PBE gives monoclinic Hf<sub>3</sub>Zr<sub>4</sub>N<sub>7</sub> (C2/m, no. 12) (biaxially strained by +3% in the (100) plane) a calculated bandgap of 0.00 eV.

MACE-MPA-0 (machine-learned potential) gives monoclinic GeHf<sub>2</sub>O<sub>6</sub> (C2, no. 5) an arithmetic mean of the Voigt and Reuss shear moduli of 27.30 GPa, a Young's modulus E in the Hill approximation of 70.81 GPa, a ν<sub>VRH</sub> of 0.297, a speed of sound (longitudinal, polycrystalline) of 4.118 km s⁻¹, a transverse sound velocity v<sub>t</sub> of the polycrystalline aggregate of 2.213 km s⁻¹ and a θ<sub>D</sub> from elastic constants of 283.9 K.

PBEsol gives orthorhombic ScAlPAs (Pmn2<sub>1</sub>, no. 31) a compression modulus of 67 GPa.

LDA gives rutile VO2 (P42/mnm) (spins ferromagnetic) a magnetic moment of 0.33 μ_B/atom.

vdW-DF-cx predicts that tetragonal CaTi<sub>3</sub>O<sub>6</sub> (P4/mmm, no. 123) (in the unit cell of BaTi<sub>3</sub>O<sub>6</sub>) has a magnetic moment of 0.19 μ_B/atom.

LDA predicts that a two-dimensional crystal of ZrHfP<sub>2</sub>Cl<sub>2</sub> (remark: doubtful) has an E<sub>vac</sub> − E<sub>CBM</sub> of 4.84 eV.

Experiment gives ScAlO3 (perovskite, Pnma) a shear modulus of 140 GPa (isotropic aggregate value). vdW-DF2 gives rhombohedral ScAlO<sub>3</sub> (R3m, no. 160) an arithmetic mean of the Voigt and Reuss shear moduli of 92.49 GPa, a Young's modulus E in the Hill approximation of 235.6 GPa, an elastic stiffness c11 of 287.6 GPa, an elastic stiffness c12 of 125.2 GPa and an elastic stiffness c13 of 117.2 GPa.

PBEsol gives orthorhombic Pt<sub>10</sub>Zn<sub>3</sub>Sn<sub>3</sub> (Amm2, no. 38) (biaxially strained by -1.2% in the (100) plane) an a-axis length of 8.201 Å, a unit-cell parameter b of 7.591 Å, a lattice parameter c of 7.984 Å, a ρ<sub>calc</sub> of 16.73 g/cm³, an average nearest-neighbor distance ⟨d<sub>NN</sub>⟩ of 2.672 Å and a shortest Zn–X distance (X in the first shell) of 2.637 Å.

PBEsol predicts that trigonal InAlAsSb (P3m1, no. 156) has an average volume per atom of 28.5 Å³/atom.

HSE06 predicts that tetragonal Ba<sub>2</sub>MnCrO<sub>6</sub> (P4/mmm, no. 123) (remark: not the ground state) has a highest spin magnetic moment among all atomic sites of 2.659 μ_B.

r2SCAN0 predicts that trigonal Ge<sub>7</sub>Si (P3m1, no. 156) (-1.5% uniaxial strain parallel to [11-20]) has a calculated direct gap E<sub>g</sub>,dir of 1.585 eV.

r²SCAN gives Ba2AlTaO6 (P4/mmm) (-2% biaxial strain in the (001) plane) (remark: doubtful) an electron effective mass m* of 0.42 m₀.

revPBE predicts that HfVN2 (Imm2) has an average DOS within approximately ±0.2 eV of the Fermi level of 0.392 states/eV per atom, an average Fermi velocity of 1.959 10⁵ m/s, a spin polarisation of the electronic states near the Fermi level of -33.69 % and a highest spin magnetic moment among all atomic sites of 0.572 μ_B.

r2SCAN+D3(BJ) predicts that InB5N3P3 (P3m1) has an a-axis length of 2.815 Å, a lattice parameter c of 17.61 Å, a ρ<sub>calc</sub> of 4.174 g/cm³ and an average nearest-neighbor distance ⟨d<sub>NN</sub>⟩ of 1.763 Å.

PBE predicts that a two-dimensional crystal of WSeTe has an average nearest-neighbor distance ⟨d<sub>NN</sub>⟩ of 2.608 Å, a thickness t measured between outermost atomic centres of 3.666 Å, an a-axis length of 3.435 Å, a unit-cell parameter b of 5.935 Å and a mean bond length between the W site and its 6 nearest neighbours of 2.643 Å.

PBEsol gives InGa2AlO6 (Cm) an average volume per atom of 11.2 Å³/atom.